Computed values

With SOGGA, we obtain for TaNb6MoC4 (space group P3m1) a near-Fermi-level density of states (DOS, window half-width ≈ 0.4 eV) of 0.457 states/eV per atom. With r²SCAN, we obtain for Cr3Al (space group Pm-3n) a near-Fermi-level density of states (DOS, window half-width ≈ 0.4 eV) of 0.633 states/eV per atom. With HSE, we obtain for a $\mathrm{Zr_{Y}}$ center in YCu$_4$ (space group #69) (1 of 6 replaced) a near-Fermi-level density of states (DOS, window half-width ≈ 0.4 eV) of 0.377 states/eV per atom. With HSE, we obtain for a neutral $\mathrm{Vac_{Ni}}$ center (next to 2 Hf, 9 Ni and 1 P) in HfNi$_{11}$P (space group #12) (supercell size: 26 atoms) a near-Fermi-level density of states (DOS, window half-width ≈ 0.4 eV) of 0.641 states/eV per atom. Calculations on PdPt$_3$Au$_2$Zn$_2$ (space group #107) with r²SCAN yield a near-Fermi-level density of states (DOS, window half-width ≈ 0.4 eV) of 0.361 states/eV per atom and an alloy formation enthalpy from the P4/mmm parent compounds Pd$_2$AuZn and Pt$_2$AuZn of -1.339 meV/atom. Calculations on Mg$_4$IrZn (space group #140) with TM yield a near-Fermi-level density of states (DOS, window half-width ≈ 0.4 eV) of 0.408 states/eV per atom. With HISS, we obtain for Ba$_2$Pt$_6$SnGe (space group #12) a near-Fermi-level density of states (DOS, window half-width ≈ 0.4 eV) of 0.269 states/eV per atom. Calculations on a $\mathrm{In_{Cu}}$ center (site 2 of 2) in orthorhombic Cu$_3$AsS$_4$ (1 of 12 replaced) with SOGGA yield a near-Fermi-level density of states (DOS, window half-width ≈ 0.4 eV) of 0.359 states/eV per atom.